Calculated properties

Sn6GeSi3 in P1 | DFT (PBEsol) | lattice parameter along the a axis 4.318 angstrom | cell length b 4.318 angstrom | lattice constant c 17.98 angstrom
ErIr2Si2 in I4/mmm, tetragonal | DFT (PBEsol) | V/N 16.2 Å^3/atom
HgSe in P4_2/mnm, tetragonal, Ag atom occupying a Hg lattice site (Ag_Hg), substituted fraction x = 1/16 | MS1 (remark: doubtful: it includes the strain energy of another functional's geometry) | substitution energy E_sub 0.84 eV
AlNbO4 in P21212, (010) surface, 7.4 Å film | GW (G₀W₀@r²SCAN) | calculated bandgap energy 4.93 eV
TaW5 in C2/m, (100) surface, 9.5 Å film | HSE12s (remark: doubtful: it includes the strain energy of another functional's geometry) | surface formation energy 4.59 J/m^2
Mg3Ga, (111) film, ~12 Å thick, outermost Ga replaced by Al | hybrid DFT (HSE06) | workfunction 3.76 eV
MgNd2Ni2 in P4/mbm, tetragonal | DFT (PBEsol) (remark: doubtful) | DOS within ~0.2 eV of EF 2.664 states/eV per atom
Hf2PdSi2 in Immm, orthorhombic, (100) surface plane, 5.7 Å thick | DFT (PBEsol) | DOS within ~0.2 eV of EF 0.649 states/eV per atom
SrPdP in P-6m2, hexagonal, neutral Pd self-interstitial (Pd_i), periodic cell with 24 atoms | hybrid DFT (HSE06) (remark: doubtful) | DOS within ~0.4 eV of EF 0.288 states/eV per atom
Zr3ZnO in Cmcm, orthorhombic | DFT (PBEsol) | Debye temperature from elastic wave velocities 425.2 K
Sc6CuTe2 in P-62m, hexagonal, neutral Sc-site vacancy (V_Sc) (11-fold site), 27-atom cell, μi = μi(pure element) | r²SCAN-L (remark: doubtful: it includes the strain energy of another functional's geometry) | formation enthalpy 1.50 eV
IrCo2Al3 in P4/mmm, neutral Ir-on-Al antisite (next to 6 Al and 8 Co), 24-atom cell | DFT (PBEsol) | average outward movement of the atoms coordinating the defect site 0.012 angstrom | maximum host-atom displacement 0.050 angstrom
Ir4InSe8 in I-4m2, Pt substituting for Ir, 1 in 8 | DFT (r2SCAN) | lattice parameter along the a axis 7.538 angstrom | lattice constant c 10.66 angstrom | ⟨d⟩ from the doped site to its 6 NNs 2.531 angstrom | atomic volume change ΔΩ/Ω0 0.842 %
Zn4NiP7 in P1, close pair | r²SCAN+rVV10 (remark: doubtful: the reference from which the result counts may be unsound) | E_int of the pair (< 0 for attraction) -1.740 eV
HgGeSe in P2_1/m, monoclinic, (100) surface plane, 3.9 Å thick | DFT (PBEsol) | calculated direct gap Eg,dir 1.141 eV
Y6Rh5Pd in Cmmm, orthorhombic, (010) surface plane, 7.2 Å thick | vdW-DF3-opt2 | calculated bandgap energy 0.00 eV
Si2CGe in Pm, monoclinic, neutral Si-site vacancy (V_Si) (site 8 of 8), 32-atom cell, μi = μi(pure element) | MACE-MPA-0 (machine-learned potential) (remark: doubtful: it relaxed to a cell whose proportions differ from the given one's by over 8%) | formation enthalpy 0.77 eV
ordered Si3.5Ge1.5C2 in R3, rhombohedral | DFT (r2SCAN) | heat of formation 0.12 eV/atom
ZnGeH6 in R-3, rhombohedral | hybrid DFT (HSE06) | DOS within ~0.4 eV of EF 0.077 states/eV per atom
Hf2In5, (100) film, ~10 Å thick, outermost In replaced by Mg | hybrid DFT (HSE06) | workfunction 3.62 eV
Hf3Zr2S5Se5 in Cm | DFT (LDA) | calculated direct gap Eg,dir 0.591 eV
YTeBr in Pmmn, orthorhombic | DFT (LDA) | V/N 32.2 Å^3/atom
Y2Ni2Ga in Immm, orthorhombic, (010) surface plane, 13.2 Å thick | mBEEF (remark: doubtful: it includes the strain energy of another functional's geometry) | surface formation energy 1.32 J/m^2
WCoPt in Imm2, orthorhombic | DFT (PBEsol) | V/N 13.5 Å^3/atom